Computed values

| Formula | Space group | System | Theory | Remark | Result | measured |
|---|---|---|---|---|---|---|
| Zr8Bi | I4/mmm | neutral Bi interstitial, 27-atom cell, Zr-rich | HSE | doubtful: it includes the strain energy of another functional's geometry | E_f 4.30 eV | - |
| Li2TeF6 | P-31m | - | r²SCAN | - | lowest zone-centre optic mode frequency (negative when imaginary) -65.08 cm⁻¹ | - |
| In3CuIr2Mg3 | P-62m | calcium at the magnesium position, 1 in 9 | TM | doubtful: it includes the strain energy of another functional's geometry | substitutional energy 0.09 eV | - |
| CoIrTa4 (1 0 1) | P4/mcc | 7.8 Å film | LDA | - | calculated VBM–CBM gap 0.00 eV | - |
| Mn2Pt10AsP | I4/mmm | - | r²SCAN | - | E_form -0.49 eV per atom | - |
| NbZr2HfN4 | R3m | - | TM | doubtful: it includes the strain energy of another functional's geometry | E_form -1.70 eV per atom | - |
| BiSb3S2Te4 | Pm | - | TASK | - | calculated VBM–CBM gap 0.82 eV | - |
| V4InC2As | P-6m2 | Cr substituting for V (site 2 of 2), 1 in 16 | GGA-PBEsol | - | substitutional energy 0.85 eV | - |
| InCuHf2 | I4/mmm | - | GGA-PBEsol | - | K_0 123 GPa | - |
| AlPtCoMn | F-43m | - | GGA-PBEsol | without LO-TO splitting | highest optical phonon frequency at Γ 310 cm⁻¹ | - |
| PtCo3 (1 0 0) | I4/mmm | 7.2 Å film | GGA-PBEsol | - | density of states within about 0.2 eV of the Fermi energy 1.214 states/eV per atom; spin polarization around the Fermi energy -73.81 %; maximum local spin moment 1.972 μB | - |
| V2BaF6 (11-20) | P-31m | 8.3 Å film | GGA-PBEsol | not the ground state | magnetic moment 0.67 Bohr magnetons per atom | - |
| Sn2Ru (1 0 0) | I4/mcm | 6.4 Å film | r²SCAN | - | surface energy per unit area 0.93 J/m^2 | - |
| Sc4As3Te | P63/mmc | Bi substituting for As (site 1 of 2), 16.7% Bi | HSE03 | - | density of states within about 0.4 eV of the Fermi energy 0.310 states/eV per atom | - |
| silver aluminium selenide (AgAlSe2) | P42/m | - | r²SCAN | - | E_form -0.67 eV per atom | - |
| HP3-silicon disulfide | - | - | RPA@r2SCAN | - | E_form -0.86 eV per atom | SiS2 (Ibam): formation enthalpy -250.6 kJ/mol (298 K) |
| ordered Ge0.0625Si0.9375 | R3 | aluminum at the silicon position (site 5 of 7), 1 in 30 | HSE | doubtful: it includes the strain energy of another functional's geometry | substitutional energy 0.52 eV | - |
| MnAgSe2 (11-20) | R3m | 3.7 Å film | r²SCAN | not the ground state | E_vac − E_F 5.31 eV | - |
| GaNi4Zr | F-43m | neutral antisite gallium on the zirconium sublattice, 24-atom cell | GGA-PBEsol | - | density of states within about 0.4 eV of the Fermi energy 0.748 states/eV per atom | - |
| Cu3Ag4 | C2/m | - | EAM (force field) | - | cell volume per atom 14.8 Å³ per atom | - |
| Al4AsPSb2 | C2 | - | HSE | - | cell volume per atom 25.2 Å³ per atom | - |
| ZrPS | C2/m | neutral Zr interstitial, 30-atom cell, from the pure elements | LDA | doubtful: it includes the strain energy of another functional's geometry | E_f -0.03 eV | - |
| PdTl2FBr3 | Amm2 | - | r2SCAN+rVV10 | - | lattice constant a 4.049 angstrom; unit-cell parameter b 8.914 angstrom; lattice constant c 10.90 angstrom | - |
| EuCaPBr | P2/m | - | GGA-PBEsol | - | magnetic moment 1.74 Bohr magnetons per atom | - |
| Pt3Y7 | P63mc | neutral yttrium vacancy defect (site 3 of 3), 40-atom cell | GGA-PBEsol | - | density of states within about 0.4 eV of the Fermi energy 1.224 states/eV per atom | - |
| MnAsSe4 | - | atomically thin sheet | r²SCAN | - | lattice constant a 3.584 angstrom; unit-cell parameter b 6.271 angstrom; thickness d from the bottommost to the topmost atom 2.944 angstrom | - |
| Sr2Fe2OS2F2 | I4/mmm | neutral O interstitial, 36-atom cell | r²SCAN | doubtful | total magnetic moment per cell 31.68 μB | - |
| CdCu2GeS2Te2 | C2 | - | r2SCAN+SOC | - | calculated largest eigenvalue gap in the neighborhood of the Fermi level 0.370 eV; calculated energy gap between occupied and unoccupied states 0.370 eV | - |
| delafossite AgInO2 | R-3m | Te substituting for Ag, 25% Te | HSE | doubtful: the cells may be in different spin or electronic states, so their differences needn't come from the stated change | calculated largest eigenvalue gap in the neighborhood of the Fermi level 0.911 eV; calculated energy gap between occupied and unoccupied states 0.000 eV | undoped AgInO2 (α, delafossite, R-3m): band gap 1.92 eV |
| Al4In4P3As5 | Cm | neutral indium vacancy defect (site 4 of 4), 32-atom cell, from the pure elements | r2SCAN+D3(BJ) | doubtful: it includes the strain energy of another functional's geometry | E_f 4.25 eV | - |
| RuNiSi | P3m1 | Pt substituting for Ru (next to 5 Ni, 3 Ru and 6 Si), 8.33% Pt | GGA-PBEsol | - | density of states within about 0.4 eV of the Fermi energy 0.595 states/eV per atom | - |
| ordered Sn0.4Si0.2Ge0.4 (1 1 0) | C2/m | 9.7 Å film | TM | - | E_vac − E_F 4.29 eV | - |